formula, symmetry, system, functional, result
ordered SrMg0.5Zn0.5PF, "P21/m, monoclinic", 2/2 SL, DD-r2SCANH, median photon energy hν for optical transitions 5.913 eV
CsAg2IBrCl, Amm2, 1 + 1 superlattice, r2SCAN, calculated E_gap 2.66 eV
NpGa2, "P6/mmm, hexagonal", -, LDA, average DOS within approximately ±0.4 eV of the Fermi level 1.760 states/eV per atom; spin polarization P close to the Fermi level 32.05 %; maximum local spin moment 3.319 μB
Sb3Te2, "R-3m, rhombohedral", -, r2SCAN, a-axis length 4.228 angstrom; unit cell dimension c 31.26 angstrom; D_calc 6.387 g cm⁻³; average nearest-neighbor distance 2.999 angstrom; mean separation ⟨d⟩ between tellurium and its 6 closest neighbors 3.304 angstrom